Simulation summary

With BEEF-vdW, we obtain for CaZnO2 in P3121 (remark: without LO-TO splitting) a highest phonon wavenumber at q = 0 (without LO–TO splitting) of 573 cm-1.